Calculated properties

| Formula | Case | Method | Remark | Quadrupole coupling C_Q of ¹⁷O [MHz] |
|---|---|---|---|---|
| amorphous InGaZnO4 (cooled at 270 K/ps) | O atom (bonded to 2 Ga and 1 Zn at 1.85 to 1.95 Å), defect-free, quenched sample 1 | LAK on r2SCAN geometries | such values missed their lab check; a learned potential made the glass | 5.37 |